Formula	Space group	Case	Theory	Remark	Result
Ba2ZrTiO6	Fm-3m	substitutional niobium on the zirconium site	DD-RSH-CAM	further charges may be stable	transition level below conduction band (+1/0) 0.67 eV
Ti4Co2In5	P2/m	-	r²SCAN	-	Neel temperature 86 K; Curie Weiss temperature 132 K